DFT results

tetragonal intermetallic Au<sub>5</sub>Zn<sub>4</sub>Al in P4/mmm, tetragonal / DFT (PBEsol) / density of states within about 0.2 eV of the Fermi level: 0.242 states/eV per atom